Computed values

| Formula | Space group | System | Theory | Result |
|---|---|---|---|---|
| lithium thioantimonate | P-43m, no. 215 | +1% (001) biaxial strain | HSE06 | calculated band gap 2.27 eV |
| Mo2Ru2CoIrSi6 | Fmm2 | +3.6% shear strain between [010] and [001] | optB88-vdW | density of states within about 0.4 eV of the Fermi level 0.437 states/eV per atom |
| SiSeS | P2_1, no. 4 | - | rVV10 | highest zone-centre vibration of the computed cell 532.2 cm⁻¹; energy of mixing from SiS2 and SiSe2 in the P21/c structure 5.880 meV/atom |
| NiNbAl2 intermetallic | P4/mmm, no. 123 | - | MS1 | volume 14.3 Å³ per atom |